DFT results

r²SCAN gives wurtzite Ga0.75Sc0.25N doped with O (6.25% of anion sites), charge-compensated by cation vacancies (2.08% of cation sites) (fully relaxed Ga35Sc12N45O3 supercell, one special quasi-random structure) (remark: the same calculation in r2SCAN+rVV10 missed its lab check) an optical permittivity perpendicular to c of 5.51 and an optical permittivity along c of 5.64.

r2SCAN+rVV10 predicts that wurtzite GaN with Sc on 25% of the cation sites ((0001) film at +1% biaxial strain, one quasi-random Ga36Sc12N48 cell) (remark: this method missed its lab check) has an optical permittivity perpendicular to c of 5.73 and an optical permittivity along c of 5.86.

GGA-PBEsol gives w-AlN with 6.25% Zr and 2.08% compensating vacancies on the cation sublattice ((0001) film, equibiaxial strain +1%, one SQS realization, cell contents Al44Zr3N48) (remark: the same calculation in r2SCAN+rVV10 missed its lab check) an optical permittivity perpendicular to c of 4.86 and an optical permittivity along c of 5.11.

GGA-PBEsol predicts that wurtzite GaN co-doped with Ca (8.33% of cation sites) and Zr (8.33% of cation sites) (fully relaxed Ga40Ca4Zr4N48 supercell, one special quasi-random structure) (remark: the same calculation in r2SCAN+rVV10 missed its lab check) has an optical permittivity perpendicular to c of 6.26 and an optical permittivity along c of 6.46.